Computed values

Ba2ZrTiO6 in Fm-3m was studied in DFT (r2SCAN), where its theoretical density equals 6.162 g/cm3, its average distance from each atom to its closest neighbor equals 2.181 Å, its a-axis length equals 8.191 Å and its Ba-site bond length averaged over the 5 nearest neighbours equals 2.896 Å.